Formula; Space group; Case; Method; Remark; Effective mass of electrons [m_e]
Al3AsP2O12; C2, No. 5; -; revPBE+D3(BJ); -; 0.99
AlSe; C2/m, No. 12; sheet, 2 layers thick; rev-vdW-DF2; -; 0.38
SnSi2S6; C2, No. 5; -; PBE+D3; -; 0.49
ordered SnS0.5Se0.5; Pmc21, No. 26; sheet, 2 layers thick; DFT-LDA; -; 0.15
Li4BaN2; I41/amd, No. 141; -; GGA-PBE; -; 0.28
PbGa2O4; Ama2, No. 40; -; GGA-PBEsol; doubtful; 0.92
GeO2; P6322, No. 182; -; GGA-PBE; -; 0.45
Ge4NF4Cl; Cm, No. 8; -; rVV10; -; 0.60
Bi2Sb2SeTe5; Pm, No. 6; sheet, 3 layers thick; r²SCAN+D3(BJ); -; 0.11
Ag2MgC2O6; P-1; -; GGA-PBE; -; 0.62
InGa4AsP4; I-4, No. 82; -; GGA-PBEsol; -; 0.08
ordered AlSe0.5S0.5; P63mc, No. 186; -; DFT-LDA; -; 0.47
ZrGeO4; P21/c; -; vdW-DF-cx; -; 0.58
BaPbSr2Hf4O12; I4/mmm; -; DFT-LDA; -; 0.79
ordered GeTe0.5Se0.5; Pmc21, No. 26; sheet, 2 layers thick; DFT-LDA; doubtful: the cells may differ in a second way, such as a distortion that only some of them made, so their differences needn't come from the stated change; 0.16
InTe; R3m, No. 160; sheet, 3 layers thick; PBE+D3(BJ); doubtful; 0.11
Al7P3Sb2As2; P1, No. 1; -; PBE+D3; doubtful; 0.33
Ba4AlFeNb2O12; Amm2, No. 38; -; GGA-PBE; -; 0.65
α-MoO3; Pnma, No. 62; sheet, 2 layers thick; DFT-LDA; -; 0.48
In3Al3P2As4; C222, No. 21; -; WC; -; 0.06
ordered SnS0.5Se1.5; P21/m, No. 11; sheet, 2 layers thick; r²SCAN+D3(BJ); doubtful; 0.33
SnSiGe2O8; P2/m, No. 10; -; revTPSS; -; 0.23
Cd5STe4; Cm; -; PW91; -; 0.07
BiSbSe2I2; Pmc21, No. 26; -; r²SCAN+rVV10; -; 0.29
AsSbI6; R3, No. 146; sheet, 2 layers thick; PBEsol+D3(BJ); -; 0.37
In9AlGa2Se12; P31m, No. 157; -; rev-vdW-DF2; -; 0.08
BiSeI; Pnma, No. 62; -; MS2; -; 0.31
Mg2SnGeO6; R3, No. 146; -; r²SCAN; -; 0.34
FeC2N2Te2; C2/m; sheet, 1 layer; DFT-LDA; doubtful; 0.65
Mn3ZnF8; P2/m, No. 10; -; GGA-PBE; -; 0.49
Zn2SiO4; Pbam, No. 55; -; r²SCAN; -; 0.30
Si3GeSn2; I-4m2, No. 119; -; DFT-LDA; doubtful: the gap is so narrow that the bands may be inverted; 0.04